* RbAs4O6F (P6/mmm, No. 191): r2SCAN+rVV10 energy above the hull (EAH) 62 meV/atom, cohesive energy 4.09 eV per atom, density ρ 3.96 g/cm³
* CsBiCo2Br8 (R-3): r2SCAN+U+rVV10 energy above the hull (EAH) 52 meV/atom, density ρ 4.71 g/cm³, ΔE_f with SOC -0.900 eV per atom